Computed values

orthorhombic InGa2Al2N5 (Imm2, no. 44), neutral indium on the gallium site (InGa), 30-atom cell; HSE06; mean outward relaxation of the nearest neighbours around the defect 0.146 Å; maximum host-atom displacement 0.159 Å
monoclinic Hf3TiS7Se (Cm, no. 8), neutral vacancy on the sulfur sublattice (VS) (site 6 of 7), 36-atom cell; r²SCAN+D3(BJ); mean outward relaxation of the nearest neighbours around the defect 0.350 Å; maximum host-atom displacement 0.381 Å
monoclinic Hf4ZrSe10 (C2/m, no. 12), neutral vacancy on the hafnium sublattice (VHf) (site 2 of 2), 45-atom cell; r²SCAN+D3(BJ) (remark: doubtful: the cell, or its vacuum, may be too small for this result); mean outward relaxation of the nearest neighbours around the defect 0.042 Å; maximum host-atom displacement 0.642 Å
RhPt2Ga2 (P-3m1), neutral Rh-on-Ga antisite, 45-atom cell; r2SCAN; mean outward relaxation of the nearest neighbours around the defect 0.041 Å; maximum host-atom displacement 0.082 Å
Ga5AlNP5 (Pm), neutral P-on-Ga antisite (site 4 of 5), 24-atom cell; r2SCAN; mean outward relaxation of the nearest neighbours around the defect 0.036 Å; maximum host-atom displacement 0.218 Å
orthorhombic Zr2Ti3NbN6 (Pmm2, no. 25), neutral vacancy on the nitrogen sublattice (VN) (site 2 of 6), 48-atom cell; r2SCAN; mean outward relaxation of the nearest neighbours around the defect 0.073 Å; maximum host-atom displacement 0.115 Å
tetragonal MgAg2GeTe4 (I-42m, no. 121), neutral magnesium on the germanium site (MgGe), 32-atom cell; r2SCAN; mean outward relaxation of the nearest neighbours around the defect 0.129 Å; maximum host-atom displacement 0.208 Å
orthorhombic In2Al5AsSb6 (Imm2, no. 44), neutral arsenic on the indium site (AsIn) (next to 2 As and 2 Sb), 28-atom cell; HSE06; mean outward relaxation of the nearest neighbours around the defect -0.012 Å; maximum host-atom displacement 0.053 Å
monoclinic Tl2CO3 (C2/m, no. 12), neutral vacancy on the oxygen sublattice (VO) (site 2 of 2), 36-atom cell; r2SCAN; mean outward relaxation of the nearest neighbours around the defect -0.412 Å; maximum host-atom displacement 1.919 Å
monoclinic Hf2Zr2TiS10 (Cm, no. 8), neutral vacancy on the sulfur sublattice (VS) (site 10 of 10), 30-atom cell; r²SCAN+D3(BJ); mean outward relaxation of the nearest neighbours around the defect 0.334 Å; maximum host-atom displacement 0.382 Å
monoclinic Hf4SSe6Te (Cm, no. 8), neutral tellurium on the selenium site (TeSe) (site 4 of 6), 36-atom cell; r²SCAN+D3(BJ); mean outward relaxation of the nearest neighbours around the defect 0.046 Å; maximum host-atom displacement 0.048 Å
rhombohedral B2NP (R3m, no. 160), neutral vacancy on the boron sublattice (VB) (site 1 of 4), 32-atom cell; r2SCAN (remark: doubtful: the result may have an error that comes from the set-up or the analysis); mean outward relaxation of the nearest neighbours around the defect 0.160 Å
trigonal Ti5NbC2N4 (P3m1, no. 156), neutral vacancy on the titanium sublattice (VTi) (site 5 of 5), 48-atom cell; r2SCAN; mean outward relaxation of the nearest neighbours around the defect 0.082 Å; maximum host-atom displacement 0.119 Å
tetragonal Mg2ScPd3 (P4/mmm, no. 123), neutral vacancy on the palladium sublattice (VPd) (next to 8 Mg and 6 Pd), 48-atom cell; r2SCAN; mean outward relaxation of the nearest neighbours around the defect 0.004 Å; maximum host-atom displacement 0.070 Å
trigonal VSiC2 (P3m1, no. 156), neutral vacancy on the carbon sublattice (v_C) (site 1 of 6), 48-atom cell; r2SCAN; mean outward relaxation of the nearest neighbours around the defect -0.173 Å; maximum host-atom displacement 0.195 Å
orthorhombic SrMg5In2 (Immm, no. 71), neutral magnesium on the indium site (MgIn), 24-atom cell; r2SCAN; mean outward relaxation of the nearest neighbours around the defect 0.025 Å; maximum host-atom displacement 0.052 Å